compound & symmetry & system & theory & result \\
\hline
InPbSb2 & R-3m & - & PBEsol+SOC & density of states within about 0.2 eV of the Fermi level 0.580 states/eV per atom; mean Fermi velocity 8.399 10⁵ m/s \\
orthorhombic Hf$_{2}$AlN & Immm & - & r2SCAN+SOC & density of states within about 0.2 eV of the Fermi level 0.501 states/eV per atom; mean Fermi velocity 4.374 10⁵ m/s \\
SrPd2SnP & I4mm & - & r2SCAN-L & density of states within about 0.2 eV of the Fermi level 0.445 states/eV per atom \\
orthorhombic HfTaNbC$_{3}$ & Imm2 & -1.5% [100] uniaxial strain & LDA & density of states within about 0.2 eV of the Fermi level 0.305 states/eV per atom \\
Ca2PdCu & Fm-3m & - & LDA & density of states within about 0.2 eV of the Fermi level 0.480 states/eV per atom; mean Fermi velocity 6.510 10⁵ m/s \\
tetragonal MgLaSn & P4/nmm & - & r2SCAN-L & density of states within about 0.2 eV of the Fermi level 0.910 states/eV per atom \\
rhombohedral TiMo$_{4}$ & R$\bar{3}$m & with the lattice vectors of CrMo$_{4}$ & PBEsol & density of states within about 0.2 eV of the Fermi level 0.531 states/eV per atom \\
tetragonal CaYS$_{2}$ & P4/mmm & - & TM & density of states within about 0.2 eV of the Fermi level 0.272 states/eV per atom; mean Fermi velocity 8.230 10⁵ m/s \\
tetragonal LaCuIn$_{3}$ & I4mm & - & r2SCAN & density of states within about 0.2 eV of the Fermi level 0.313 states/eV per atom; Drude plasma energy (mean over directions) 4.341 eV; Drude plasma energy (in the basal plane) 4.655 eV; Drude plasma energy (along c) 3.635 eV; resistivity times mean free path, ρλ (mean over directions) 20.20 10⁻¹⁶ Ω m²; resistivity times mean free path, ρλ (in the basal plane) 19.13 10⁻¹⁶ Ω m² \\
NbInO2 & R-3m & - & HSE06 & density of states within about 0.2 eV of the Fermi level 0.363 states/eV per atom; mean Fermi velocity 5.865 10⁵ m/s \\
monoclinic Cu$_{2}$CdSnSeTe$_{3}$ & Cm & -3% [010] uniaxial strain & AM05 & density of states within about 0.2 eV of the Fermi level 0.069 states/eV per atom \\
tetragonal Y$_{3}$AgGa$_{2}$ & P4/mmm & with the lattice vectors of Sc$_{3}$AgGa$_{2}$ & r2SCAN & density of states within about 0.2 eV of the Fermi level 0.605 states/eV per atom \\